## Ti-alloyed polar Pca2₁ Hf0.5Zr0.5O2 with Ti on 12.5% of cation sites, epitaxially strained to the (111) plane of the polar phase at 0% biaxial strain, in its own lowest-energy orientation, single Hf14Zr14Ti4O64 SQS
r²SCAN+rVV10 results
volume per cation site: 32.92 Å³
mean in-plane stress (positive if tensile): -0.2 GPa

## BN (F-43m, cubic), substitutional C impurity at the N site paired with a N vacancy (CN–VN), charge +1, spin 1/2, about Cs symmetry, nucleus: B with 3 N at 1.50 Å, with the most spin
hybrid DFT (HSE06) results
remark: in a test radical the isotropic part was over 25% off the all-electron value
isotropic ¹¹B hyperfine coupling a: 24.6 MHz
axial ¹¹B hyperfine coupling b (A∥ = a + 2b): 13.3 MHz

## adsorbate-free Al(111) surface, ordered monolayer of the phosphonic acid C8H19O3P (R-PO(OH)2 → RPO3* + H2, R = octyl), packing density 3.63 molecules/nm², 1 per supercell
r²SCAN+rVV10 on rev-vdW-DF2 geometries results
remark: this kind of calculation missed its lab check; such changes were mostly too negative; a thicker slab binds a little more weakly
change in work function on coating: -1.24 eV

## monoclinic O2Zr (P2_1/c, monoclinic), substitutional Nb impurity at the Zr site paired with a H interstitial defect (Nb_Zr–H_i), charge 0, atom: Nb with 1 H at 1.71 Å and 7 O at 1.96 to 2.31 Å, part of the defect
r²SCAN ΔSCF results
remark: such values missed their lab check, which had only other elements
core-level Nb 3d binding-energy shift (relative to Nb on Zr's site at charge +1): -1.15 eV
initial-state part of the Nb 3d shift (relative to Nb on Zr's site at charge +1): -1.06 eV
final-state (screening) part of the Nb 3d shift (relative to Nb on Zr's site at charge +1): -0.09 eV

## amorphous oxide with a metal composition of In:Ga:Zn = 10:1:1, In atom (bonded to 5 O at 2.09 to 2.35 Å), no defects, quench #5
r²SCAN with semicore states results
remark: such values missed their lab check, which had only other elements; a learned potential made the glass
quadrupole coupling C_Q of ¹¹⁵In: -277 MHz

## gas-phase reaction Ru(CO)4(PF3) → Ru(CO)3(PF3) + CO
a collision-limit estimate on r²SCAN-D4//PBE0-D3(BJ) results
remark: not checked against measurements
log10 of an upper bound on the high-pressure rate constant in s⁻¹ (200 °C): 0.7

## 4H-CSi (P6_3mc, hexagonal), substitutional S impurity at the C site paired with a substitutional Ti impurity at the Si site (SC–TiSi), 4H polytype, charge +2, on the C site with 4 Si at 1.89 Å and the Si site with 4 C at 1.88 to 1.89 Å, atom: C with 3 Si at 1.85 to 1.89 Å and 1 Ti at 1.97 Å, 2.0 Å from the defect
PBEsol ΔSCF on r²SCAN geometries results
remark: such values missed their lab check
core-level C 1s binding-energy shift (relative to the same site in the perfect crystal): 0.27 eV
core-level C 1s binding-energy shift (relative to the mean over C's sites in the perfect crystal): 0.24 eV

## H interstitial in amorphous In-Ti-O (In:Ti = 5:1), 155-atom cell, configuration 4, Fermi energy at the conduction band edge, ½H2 reference
HISS results
remark: a learned potential made the glass; the activation energy is too high, to judge by measurements on In-Ga-Zn oxides
lowest formation energy plus long-range migration barrier (charge +1): 0.67 eV

## Al3Ni2 (P-3m1, trigonal), vacancy-assisted Zr migration, substitutional on the Al site, paired with V_Al
PBEsol on r²SCAN geometries results
remark: not checked against measurements; the host rearranges differently round the pair and the lone vacancy; in the lowest pair an atom of Ni has filled the Al vacancy and left its own site empty
solute-vacancy binding energy (positive if they attract): 1.06 eV

## unsupported orthorhombic SnO2(100) film (α-PbO2 type, Pbcn, 3 cation layers), indices based on a 4.7 × 5.7 × 5.2 Å unit cell, bare surfaces
r²SCAN+rVV10 results
remark: not checked against measurements; the k-mesh can miss a band edge
ionisation energy (mean of both faces): 8.30 eV
electron affinity (mean of both faces): 6.43 eV
calculated band gap (counting any surface states): 1.87 eV

## α-cristobalite SiO2 cut along the (101) plane and hydroxylated to 4.9 Q³ Si–OH groups per nm², etch step H(g) → H (on the site's own Si), with the surface's Si-C parted (the first reaction of H• near the Si-O back bond of (*CH2)2(*O)SiF; CH2 in place of two of the site's O neighbours), in-plane cell area of 1.63 nm²
HSE06-D3(BJ)//r²SCAN+rVV10 results
calculated gap of the thin slab with its surface states (before the step): 7.11 eV
highest occupied level of the slab (before the step, relative to vacuum): -8.38 eV
lowest unoccupied level of the slab (before the step, relative to vacuum): -1.28 eV
calculated gap of the thin slab with its surface states (at the transition state): 2.85 eV
calculated gap of the thin slab with its surface states (with the products adsorbed): 3.82 eV

## elementary step MoO2I2* → MoOI2* + O* on NH-covered Mo(110) with 10.7 preadsorbed NH per nm², A = 1.12 nm²
rev-vdW-DF2 results
remark: this method missed its lab check on clean surfaces' barriers; the saddle has no imaginary mode on a rigid slab; the layer rearranges into a higher form than its reference, and a lower one may exist
energy of the transition state relative to the gas-phase reactant: -2.66 eV
energy of the transition state less that on the clean surface, both relative to the gas: 3.19 eV

## amorphous oxide with a metal composition of In:Ga:Zn = 2:1:2, Zn atom (bonded to 4 O at 1.88 to 2.01 Å), no defects, quench #6
LAK on r²SCAN geometries results
remark: such values missed their lab check; a learned potential made the glass
quadrupole coupling C_Q of ⁶⁷Zn: -18.1 MHz

## free-standing wz-ZnO(0001) (bulk space group P6_3mc, thickness of 6 cation layers), 2×2 cell, adsorbates: NH2⁻ (positive face) and H⁺ (negative face), coverage 3 per 36 Å² on each face
LDA on r²SCAN+rVV10 geometries results
remark: not checked against measurements; the relaxation didn't fully converge; unsure, as the film's gap is nearly or fully closed in r2SCAN+rVV10; includes the effect of the field from its faces' net charge
excess energy per surface area (mean of both faces, relative to the crystal and free NH3 at 0 K): 0.915 J/m²
energy relative to the bulk wurtzite (P63mc) phase and free NH3 at 0 K: 172.0 meV per cation

## SiH2(NH2)-H cluster modelling H-rich nitride or polysilazane, with its Si-H bond oxidized by H2O2 in aqueous solution, with 3 extra water molecules treated explicitly, 1 mol L⁻¹ etchant, oxidation via a multistep mechanism
ωB97M-V/C-PCM//B3LYP-D4 results
remark: this method missed its lab check; probably too high, as this functional overestimates saddles with a long O-O bond
Gibbs energy of the second transition state relative to the separated reactants (H-O forms, Si-H breaks and O-O breaks, 25 °C): 75.3 kJ/mol

## solid Au(CNtBu)(CF3) (CF3 has SMILES F[C-](F)F), crystalline molecular solid, P21/c, 8 formula units per primitive unit cell, crystallographic disorder removed in the model
rev-vdW-DF2 results
remark: this method missed its lab check on differences between like compounds; this functional's sublimation energies depend on the pseudopotentials
sublimation enthalpy at 298 K: 102.5 kJ/mol

## restructured bare (0001) surface of β-Si3N4 following adsorption of 4.7 molecules of HF per square nanometer, cell area 1.50 nm²
HSE06//r²SCAN+rVV10 results
remark: a rebuilt layer, which a real surface needn't reach
shift of the vacuum level from the unmodified surface (against the potential deep in the slab): -0.21 eV

## gaseous NiO, name: nickel monoxide
binary-encounter-Bethe (BEB) theory on Hartree-Fock orbitals with an ωB97M-V threshold results
remark: not checked against measurements; its ionization threshold is unsure
total electron-impact ionization cross section at 10 eV: 0.0573 Å²
total electron-impact ionization cross section at 12 eV: 0.532 Å²
total electron-impact ionization cross section at 15 eV: 1.29 Å²
total electron-impact ionization cross section at 20 eV: 2.32 Å²
total electron-impact ionization cross section at 30 eV: 3.72 Å²
total electron-impact ionization cross section at 50 eV: 4.99 Å²

## CH3CH2OH(a) → CH3CHOH(a) + H(a) on Rh(111) precovered with 1.3 hexafluoroacetylacetonato ligands/nm², 1.57 nm² cell, hfac: hexafluoroacetylacetonate
RPBE//rev-vdW-DF2 results
remark: the clean surface's cell may differ in width
energy of the transition state less that on the clean surface, both relative to the gas: -0.14 eV

## AlN, substitutional Li impurity at the Al site paired with a substitutional O impurity at the N site (LiAl–ON), charge 0, spin 1/2, about Cs symmetry, nucleus: N with 4 Al at 1.88 to 1.89 Å, 2.9 Å from the atom with the most spin
hybrid DFT (HSE06) results
principal ¹⁴N hyperfine value (smallest in size): 0.69 MHz
principal ¹⁴N hyperfine value (middle in size): 0.74 MHz
principal ¹⁴N hyperfine value (largest in size): 8.13 MHz
core-polarization part of the isotropic ¹⁴N hyperfine coupling: -2.30 MHz

## Pt2Si (I4/mmm, tetragonal), isolated [001] nanowire with a diameter of 0.63 nm, made, modeled as a periodic Pt8Si4 cell of 12 atoms
PBEsol on rescaled r²SCAN geometries results
remark: not checked against measurements
excess energy over the bulk crystal (0 K): 1.251 eV/atom
excess energy per nominal surface area (0 K): 2.06 J/m²

## amorphous oxide of Ga and Zn in the atomic ratio 1:1, O atom (bonded to 2 Ga and 1 Zn; 2.68 Å from the defect) at an O vacancy holding one H (charge +1; as H on metal; the missing O was bonded to 2 Ga and 2 Zn; nearest metals Ga at 1.8 Å, Ga at 2.1 Å, Zn at 2.4 Å, Zn at 2.4 Å and Zn at 3.5 Å)
DFT (r2SCAN) results
remark: not checked against measurements; a learned potential made the glass; without the cell's charged background, about 0.2 eV higher per unit of positive charge; with the core hole its sign may differ
initial-state O 1s binding-energy shift (relative to its element's mean in the defect-free film): -0.14 eV
initial-state O 1s binding-energy shift (relative to the same atom without the defect): 0.32 eV

## rutile GeO2 (P4_2/mnm, tetragonal), substitutional Ni impurity at the Ge site (NiGe), net spin moment: 0 μB for charge 0, 1 μB for charge -1
HISS results
remark: from an extrapolated curve; such barriers missed their lab check, and real ones can be far lower
classical capture barrier from the configuration-coordinate curves (electron capture at charge 0): 1.36 eV

## pristine monoclinic HfO2(001), surface O atom (bonded to 2 Hf; level with the adsorbate-free surface's top heavy atom) beside intact adsorbed SiMe3Cl, adsorbed at an areal density of 0.95/nm²
r²SCAN on r²SCAN+rVV10 geometries results
remark: the surface is metastable, as it has a lower form; at best metastable, as a reacted form is lower; a bond of the surface opens
Bader charge of O (ground state): -1.25 e
Bader charge of O (with the core hole, counting its charge): -0.75 e

## amorphous oxide of In and Ga in the atomic ratio 1:5, O atom (bonded to 3 Ga; to 2 Ga without the defect; 3.75 Å from the defect) at interstitial H (charge -1; as a hydroxyl; nearest metals Ga at 2.5 Å, Ga at 2.5 Å, Ga at 2.6 Å, Ga at 2.6 Å and Ga at 2.9 Å)
DFT (r2SCAN) results
remark: such values missed their lab check; a learned potential made the glass; metals trap two of the electrons, and in HSE06 such forms are almost never as stable as charge +1; includes a lasting rearrangement of the glass; the sign means little, as η is near 1
quadrupole coupling C_Q of ¹⁷O: -5.04 MHz
field-gradient asymmetry η: 0.99

## ZnSnO3 (amorphous), reaction Zn-O + H2 → Zn-H + H-O of one molecule with one Zn-O bond, at a representative 2.06 Å Zn–O bond, with the attacked Zn coordinated by 5 O, and the leaving O by 2 Sn and 2 Zn at 104°, 109° and 110° to that bond
rev-vdW-DF2 on r²SCAN+rVV10 geometries results
remark: the same calculation in r2SCAN+rVV10 missed its lab check on reaction energies; a learned potential made the glass; the search is unsure in glasses with a metal; reducing the cations instead may be far more favourable; the attacked bond doesn't fully break
reaction energy (from the free gas and the empty glass, negative if favourable): 1.13 eV

## amorphous oxide with a metal composition of In:Ga:Zn = 2:1:3, O atom (bonded to 1 In and 2 Zn at 1.89 to 2.07 Å), no defects, quench #5
LAK on r²SCAN geometries results
remark: such values missed their lab check; a learned potential made the glass
quadrupole coupling C_Q of ¹⁷O: 3.72 MHz

## elementary step SiH4* + I* → SiH3* + HI* on Si/Ti-terminated Ti5Si3(0001)
optB88-vdW//rev-vdW-DF2 results
remark: not checked against measurements; the program warned about an electronic state
reaction energy (each species adsorbed separately): 2.41 eV

## rutile O2Ti (P4_2/mnm, tetragonal), substitutional F impurity at the O site paired with a substitutional Mg impurity at the Ti site (FO–MgTi), charge -1, atom: O with 2 Ti at 1.85 to 1.89 Å and 1 Mg at 2.04 Å, 2.0 Å from the defect
DFT (r2SCAN) results
Bader charge of O (ground state): -1.18 e
change in the Bader charge of O (from the perfect crystal): -0.01 e

## cleavage of the Ge–Ge bond in the Ge cluster model GeH(OH)2-GeH3 by aqueous NH2O⁻, 3 additional explicit water molecules, 1 M etchant, associative mechanism
r²SCAN-D4/SMD//B3LYP-D4 results
remark: this method missed its lab check
Gibbs energy of the reactant complex relative to the separated reactants (25 °C): -4.4 kJ/mol
Gibbs energy of the first intermediate relative to the separated reactants (adduct, 25 °C): 4.7 kJ/mol
Gibbs energy of the second transition state relative to the separated reactants (Ge-Ge breaks, 25 °C): 65.4 kJ/mol
Gibbs energy of the second intermediate relative to the separated reactants (with the bond broken and a new group on the center, 25 °C): 45.3 kJ/mol
Gibbs energy of the third transition state relative to the separated reactants (H transfer, 25 °C): 54.1 kJ/mol
Gibbs energy of the product complex relative to the separated reactants (25 °C): -0.9 kJ/mol

## gaseous Mn(OH)2, name: dihydroxomanganese
binary-encounter-Bethe (BEB) theory on G0W0 levels//ωB97X-D3(BJ) results
remark: not checked against measurements
total electron-impact ionization cross section at 10 eV: 0.000403 Å²
total electron-impact ionization cross section at 12 eV: 0.274 Å²
total electron-impact ionization cross section at 15 eV: 1.18 Å²
total electron-impact ionization cross section at 20 eV: 2.79 Å²
total electron-impact ionization cross section at 30 eV: 5.04 Å²
total electron-impact ionization cross section at 50 eV: 7.18 Å²

## bond-breaking step that turns adsorbed CH3CH(CH2)NCHCNC(CH3)CH3 into adsorbed CH3CH(CH)NCHCNC(CH3)CH3 plus hydrogen adatom on Co/Si-terminated CoSi2(110)
optB88-vdW//rev-vdW-DF2 results
remark: the same calculation in rev-vdW-DF2 missed its lab check
activation barrier from the adsorbed reactant: 0.59 eV